Formula, System, Theory, Remark, Result
2H-MoSe2, rhenium on the molybdenum site, DD-RSH-CAM, -, emission FWHM at 300 K for hole capture in charge state 0 0.24 eV
amorphous form of In2O3, "O atom (bonded to 4 In at 2.14 to 2.28 Å), defect-free, quenched sample 1", LAK on r2SCAN geometries, such values missed their lab check; a learned potential made the glass, C_Q(¹⁷O) -1.50 MHz